Computed values

Within r²SCAN, triclinic HfLu₇O₄₈SbW₁₁ [P1] is found to have an average volume per atom of 13 Å³ per atom.

Within r²SCAN, tetragonal Al₃La₂O₉Sr [P4/mmm] is found to have an average volume per atom of 11 Å³ per atom.